Simulation summary

second intermediate in the aqueous cleavage of the B-O bond of B(OH)F-OSi(OH)3 (a cluster model of borosilicate glass) by F⁻ with NH4⁺, 3 further explicit waters, etchant at 1 mol/L, its parts already together, associative path; at this point: adduct | B3LYP-D4/C-PCM | r(B–O_leaving) 1.533 Å
the first transition state in the aqueous cleavage of the B-O bond of B(OH)2-OSi(OH)3 (a cluster model of borosilicate glass) by OH⁻, 1 further explicit water, etchant at 1 mol/L, associative path; at this point: B-O forms and 2 H transfers | B3LYP-D4/C-PCM | r(B–O_leaving) 1.449 Å | magnitude of the imaginary wavenumber 778 cm-1 | B···O distance for the bond being formed 1.595 Å | entering group–reaction centre–leaving group angle 104 degrees